Simulation summary

With binary-encounter-Bethe (BEB) theory on G0W0 levels//ωB97X-D3(BJ), we obtain for gaseous InMe2(NHtBu) (name: (tert-butylamido)dimethylindium) (remark: not checked against measurements) an electron energy at which the ionization cross section peaks of 73 eV.

With binary-encounter-Bethe (BEB) theory on G0W0 levels//ωB97X-D3(BJ), we obtain for gaseous Ru(CO)5 (name: pentacarbonylruthenium) (remark: not checked against measurements) a maximum total electron-impact ionization cross section of 20.3 Å² and an electron energy at which the ionization cross section peaks of 90 eV.

Calculations on a short-circuited TiC(001)/PbZr0.5Ti0.5O3(001)/TiC(001) heterostructure with PbZr0.5Ti0.5O3 in the tetragonal P4mm phase (17 cation planes thick, ending in (Zr,Ti)O2, ordered alloy, rock-salt TiC strained to fit the film, abrupt single-domain model, planes counted from the interface that the polarization points away from) with r2SCAN+rVV10 (remark: not checked against measurements; the electrode is strained by up to 7.7%) yield a g(E_F) for cation layer 13 of 0.0028 per eV per cation, a g(E_F) for cation layer 14 of 0.0038 per eV per cation, a g(E_F) for cation layer 15 of 0.11 per eV per cation, a g(E_F) for cation layer 16 of 0.0091 per eV per cation and a g(E_F) for cation layer 17 of 0.21 per eV per cation.

Calculations on W at the Σ3(111)[1-10] coherent twin boundary in fcc Ir (dopant on Ir site, 5.21 dopant atoms/nm²) with PBEsol + Landauer transport (remark: the same calculation in r2SCAN missed its lab check on pure metals' clean boundaries; may not be converged) yield a change in specific resistance relative to the clean grain boundary of 0.296 fΩ m², a specific resistance of 0.393 fΩ m², an average probability of electron reflection of 43.0 % and an areal Landauer conductance of 1.093 ×10¹⁵ S/m².

Calculations on the adsorbed product of the step N2H4 → NH2* + NH2* (N2H4 dissociates at its N-N bond) on bare Cu(100) (coverage 0.99 per nm²) with r2SCAN on r2SCAN+rVV10 geometries (remark: the product may have lower forms) yield a Φ (with adsorbate) of 4.00 eV.

With r2SCAN-D4/SMD//B3LYP-D4, we obtain for Si–N bond cleavage in Si(NHSiH3)(OH)2-NHSiH3 (a silicon nitride cluster model) by HF2⁻ with NH4⁺ in aqueous solution (associative route in 1 M pre-associated etchant with 3 extra explicit solvent waters) (remark: this method missed its lab check; the change with temperature is unreliable; ωB97M-V's Si-N barriers are far below those from measured etch rates) a log10 k (Eyring, per bond, k in s⁻¹, 80 °C, 1 M preassociated etchant) of 5.1.

Calculations on the Ti-S complex formed by replacing two Ru atoms with one Ti and one S in Ru (space group P63/mmc, no. 194) (3.26 Å pair in a 96-site cell, parent sites 3.79 Å apart, 4 host atoms common to both first shells) with RPBE on rescaled r2SCAN geometries (remark: the same calculation in r2SCAN missed its lab check on indium's pairs in Cu and Ag; may not be converged with the k-mesh) yield a binding energy of the complex (positive if association is favoured) of 0.027 eV.

Calculations on Ta_i at the undissociated 60° dislocation core in Si (space group Fd-3m, no. 227) (Burgers vector 1/2⟨110⟩, line along ⟨110⟩, glide plane (111), core structure: glide set, with a 5/7 ring and its core atoms paired along the line, one defect per 15.4 Å of line) with r2SCAN (remark: not checked against measurements) yield a Fermi level above the bulk VBM at which the defect in the bulk changes between charge states +2 and +1 of 0.13 eV, a Fermi level above the bulk VBM at which the defect in the bulk changes between charge states +1 and 0 of 0.27 eV and a Fermi level above the bulk VBM at which the defect in the bulk changes between charge states 0 and -1 of 0.65 eV.

With r2SCAN, we obtain for polar orthorhombic (Pca21) HfO2 with Be on 3.12% of the cation sites and compensating vacancies on 1.56% of the O sites (uniform switching with polar-spacer interchange, (111) film, ε_biax = 0%, one quasirandom Hf31BeO63 cell) (remark: not checked against measurements) a reaction energy of polarization switching, E_final − E_initial, without dopant rearrangement of -2.3 meV per formula unit and a half the switched polarization along c of 45.8 μC cm⁻².

With DD-PBE0 on HSE06 geometries, we obtain for a pair made of a Ca atom occupying a Zr lattice site and a Si atom occupying a Zr lattice site (Ca_Zr–Si_Zr) in baddeleyite (ZrO2) (spin-1/2 center with charge -1 and roughly C1 symmetry) (remark: this charge is never the stable one) a net unpaired spin on all calcium atoms combined of 0.01 electrons, a net unpaired spin on all oxygen atoms combined of 1.02 electrons, a net unpaired spin on all silicon atoms combined of 0.00 electrons and a net unpaired spin on all zirconium atoms combined of -0.02 electrons.

Calculations on C on Al's site in InAl3P4 (space group P-43m) (an ordered alloy, in the growth that favours it most, with chemical potentials relative to the elements of 0 eV for C and -1.49 eV for Al) with r2SCAN with HSE06 band edges (remark: not checked against measurements) yield an E_form at the VBM (q = +1) of 2.65 eV, an E_form at the VBM (q = 0) of 4.12 eV, an E_form at the VBM (q = -1) of 5.95 eV, an E_form at the VBM (q = -2) of 8.75 eV and an E_form (E_F at midgap) of 3.85 eV.

Calculations on a V_S–O complex near the a-Al2O3/1L-MoS2 interface (z = 1.5 Å into the MoS2 monolayer, with z = 0 at interface 1) with HSE06+D3(BJ) (remark: one site in one model; shallow levels aren't counted) yield an equilibrium defect charge for any Fermi-level position within the band gap of monolayer MoS2 of 0.00 e.

With PBEsol (partly with r2SCAN force constants) + T-matrix and Boltzmann transport, we obtain for a P atom occupying an O lattice site (P_O) in bixbyite In2O3 (space group Ia-3, no. 206) (defect charge +3, off-center P resembling an interstitial next to a vacancy, scattering by free carriers excluded, 1e20 defects per cm³) (remark: the same calculation in r2SCAN missed its lab check on dopants that give free carriers; the defect's scattering is probably a little low) a defect contribution to the mean phonon scattering rate at 0.5 THz of 0.68 ns⁻¹, a defect contribution to the mean phonon scattering rate at 1 THz of 18 ns⁻¹, a defect contribution to the mean phonon scattering rate at 1.5 THz of 200 ns⁻¹, a defect contribution to the mean phonon scattering rate at 2 THz of 240 ns⁻¹, a defect contribution to the mean phonon scattering rate at 3 THz of 170 ns⁻¹ and a defect contribution to the mean phonon scattering rate at 4 THz of 170 ns⁻¹.

With HSE06, we obtain for Rh on Al's site in alpha-Al2O3 (space group R-3c) (charge +1, spin 1/2, about C1 symmetry, nucleus: O with 3 Al at 1.86 to 2.01 Å and 1 Rh at 1.95 Å, 1.95 Å from the atom with the most spin) a ¹⁷O A-tensor eigenvalue of smallest magnitude of 3.11 MHz, an oxygen-17 hyperfine interaction tensor eigenvalue with the middle absolute value of 5.40 MHz, a ¹⁷O principal hyperfine coupling constant (largest in magnitude) of -28.7 MHz and a core-polarisation term of the isotropic ¹⁷O HFCC of 7.39 MHz.

With r2SCAN, we obtain for Sr:Hf0.5Zr0.5O2 in the antipolar Pbca phase, 3.12 cation% Sr, with compensating V_O on 1.56% of O sites (lattice-matched to the polar phase's (001) plane under 0% biaxial strain, own minimum-energy orientation, cation disorder from a single Zr16Hf15SrO63 SQS) (remark: not checked against measurements) an energy relative to the polar orthorhombic Pca2_1 film of -12.4 meV per formula unit.

Calculations on a C atom (bonded to 3 H and O; one of 4 alike) of intact adsorbed Hf(OMe)4 on amorphous SiO2 surface with F at an areal density of 4.1 atoms/nm² (adsorption density 0.69 nm⁻²) with r2SCAN+rVV10 (remark: one small patch, and a learned potential made the glass; the surface is metastable, as it has a lower form; at best metastable, as a reacted form is lower) yield a r(C-H) of 1.09 angstrom, a r(C-O) of 1.40 angstrom and a height relative to the topmost heavy atom of the surface before adsorption of 1.5 angstrom.